TiN(111) fully covered by F atoms sitting where the next N layer would be, reaction F* + H2 → H* + HF, 0.93 nm² supercell by r2SCAN+rVV10 → product-state length of the newly formed H–Ti bond 1.98 Å
CCCCC* → CCC* + C2* on Si-terminated C54-TiSi₂(111) by RPBE//rev-vdW-DF2 (remark: not checked against measurements; the surface itself rearranges) → reaction energy at infinite separation of the adsorbed species 0.68 eV
AlN:Mg,Ti (16.7 and 16.7 cat%, respectively), layered hexagonal structure with the layers fixed flat, unstressed, disorder represented by a single Al₃₂Mg₈Ti₈N₄₈ quasirandom cell by DFT (LDA) (remark: not checked against measurements) → cell length a 3.348 Å, unit-cell dimension along the c axis 4.142 Å
antipolar orthorhombic Pbca ZrO₂ with an erbium cation fraction of 18.8% and a compensating oxygen-vacancy concentration of 4.69% of O sites, unstressed, disorder represented by a single Zr₂₆Er₆O₆₁ quasirandom cell by DFT-r2SCAN (remark: not checked against measurements; the polar phase is strongly distorted; a more distorted form of the stress-free polar phase is lower; the antipolar phase is strongly distorted; a more distorted form of the stress-free antipolar phase is lower) → E − E_Pca2_1 -7.8 meV per formula unit
single gas-phase pair of neutral Br and In atoms, zero of energy at infinitely separated atoms, lowest electronic state obtained by scalar-relativistic Hartree-Fock (remark: not checked against measurements) → interatomic potential at 2.2 Å -2.055 eV
reaction AlH* → Al* + H* on Al-terminated γ-TiAl(110) by optB88-vdW//rev-vdW-DF2 (remark: the same calculation in rev-vdW-DF2 missed its lab check) → reaction barrier measured from the adsorbed reactant 1.01 eV
a-Ga₂O₃, O atom (bonded to 3 Ga; 2.99 Å from the defect) at an O vacancy (charge 0; the missing O was bonded to 3 Ga; nearest metals Ga at 1.3 Å, Ga at 1.7 Å, Ga at 2.4 Å, Ga at 3.3 Å and Ga at 3.7 Å) by DFT-r2SCAN (remark: not checked against measurements; a learned potential made the glass; with the core hole its sign may differ) → initial-state O 1s core-level binding energy shift relative to the O average in the defect-free film -0.42 eV, initial-state O 1s core-level shift (CLS) from the same atom's binding energy in the pristine structure -0.02 eV
single gas-phase pair of neutral H and Al atoms, zero of energy at infinitely separated atoms, lowest electronic state obtained by scalar-relativistic Hartree-Fock (remark: not checked against measurements) → interatomic potential at 0.6 Å 34.24 eV, interatomic potential at 0.7 Å 21.97 eV, interatomic potential at 0.8 Å 13.49 eV, interatomic potential at 0.9 Å 7.761 eV, interatomic potential at 1 Å 3.935 eV, interatomic potential at 1.1 Å 1.420 eV